Calculated properties

Rh2NbAl (space group P4/mmm) by DFT-r2SCAN => incompressibility 228 GPa
ordered Mg0.2Zn0.8Te (space group P3m1), Ag_Mg by the study of a defect (r2SCAN+rVV10, along one configuration coordinate) => full width at half height of the defect luminescence band at 300 K 0.28 eV, total Huang-Rhys (HR) factor of the defect centre 8.4
CaV2O6 (space group Pnma), (001) surface by DFT-r2SCAN => ΔE_ads of hydrogen calculated with this attempt's density functional -0.49 eV
BiInS2 (space group P21/m) by r2SCAN+rVV10 => incompressibility 48 GPa
La3ScO6 (space group R-3), Fe_i by the study of a defect (r2SCAN, against HSE06's band edges) => mid-gap defect formation energy in the most favourable chemical-potential limit 2.05 eV, ΔE_f of the interstitial (E_F at mid-gap, μ of the pure element) 2.05 eV
ordered Zr0.75Ti0.25O2 (space group I-42m), Bi_Ti by the study of a defect (r2SCAN, against HSE06's band edges) => mid-gap defect formation energy in the most favourable chemical-potential limit 1.73 eV
InSiTe3 (space group R-3) by DFT-HSE06 => calculated E_g^dir 1.36 eV, calculated E_g^SOC 1.10 eV
Ba6TiNb4O18 (space group R-3m), no spin by DFT-r2SCAN => atomic volume 14.1 Å³/atom